Computed values

Ho3Ni11C4 (P6/mmm) / DFT (PBE) / unit-cell edge length a 4.997 Å / cell parameter along the c axis 9.673 Å
Si3Ge5 (Cm), under biaxial strain of +1% in the (001) plane / r2SCAN meta-GGA / unit-cell edge length a 14.80 Å / lattice parameter b 3.969 Å / cell parameter along the c axis 6.789 Å / density ρ 4.224 g/cm³ / average distance from each atom to its closest neighbor 2.409 Å / minimum first-shell distance around Si 2.398 Å
Ga2Al3PSb4 (R3m) / r2SCAN meta-GGA / unit-cell edge length a 4.259 Å / cell parameter along the c axis 52.20 Å / density ρ 4.486 g/cm³ / average distance from each atom to its closest neighbor 2.571 Å / minimum first-shell distance around Ga 2.624 Å / distance from gallium to the furthest atom in its first coordination sphere 2.648 Å
Y2Co12As7 (P-6) / DFT (PBE) / unit-cell edge length a 9.355 Å / cell parameter along the c axis 3.728 Å